First-principles data

GGA-PBEsol gives Cu8 V1 in #139 (remark: not the ground state) a magnetic moment per atom of 0.26 μ_B/atom.
r2SCAN+rVV10 gives B1 Co3 in #62 a magnetic moment per atom of 1.06 μ_B/atom. Experimentally, it has a saturation moment per atom of 0.84 μB (printed per 3d atom).
HSE gives Ag1 Cu1 Mn2 Se8 Sn2 Zn2 in #5 a magnetic moment per atom of 0.52 μ_B/atom.
r²SCAN predicts that the (001) surface plane of Cr2 N5 Ti3 in #71 (film thickness 7.3 Å) has a magnetic moment per atom of 0.45 μ_B/atom.
HSE03 predicts that the (110) surface plane of Hf3 Ir2 Mn1 in #123 (film thickness 4.6 Å) has a magnetic moment per atom of 0.51 μ_B/atom.
r²SCAN gives Fe5 Pd1 Pt4 in #10 a magnetic moment per atom of 1.77 μ_B/atom.
r²SCAN gives Al1 Ni1 Rh2 in #225 a magnetic moment per atom of 0.52 μ_B/atom.
GGA-PBEsol predicts that the (010) surface plane of Co5 Ir1 in #8 (film thickness 3.8 Å) has a magnetic moment per atom of 1.72 μ_B/atom.
GGA-PBEsol predicts that O6 Ru1 Te1 Tl1 in #149 has a magnetic moment per atom of 0.13 μ_B/atom.
r²SCAN gives the (100) surface plane of Co4 Mn1 Ni8 in #12 (film thickness 7.8 Å) a magnetic moment per atom of 1.36 μ_B/atom.
r²SCAN gives the (11-20) surface of RhCo2Ni in P3m1 (6.4 Å film) a magnetic moment per atom of 1.39 μ_B/atom.
SOGGA predicts that a (110) thin film of Al1 Co2 Ir1 (ca. 7 Å thick) has a magnetic moment per atom of 0.22 μ_B/atom.
DFT-LDA gives Mo1 Nb2 Te16 V4 W1 in #38 a magnetic moment per atom of 0.15 μ_B/atom.
GGA-PBEsol gives the (11-20) surface of Ir2BiO6 in P-31m (5.3 Å film) (remark: not the ground state) a magnetic moment per atom of 0.00 μ_B/atom.
GGA-PBEsol gives the (100) surface plane of Co1 Mo2 Ni1 in #139 (film thickness 5.5 Å) a magnetic moment per atom of 0.10 μ_B/atom.
DFT-LDA gives a (0001) thin film of Co1 Ru4 (~11 Å thick ({111} of the parent cubic lattice), outermost Ru replaced by Ir) a magnetic moment per atom of 0.07 μ_B/atom.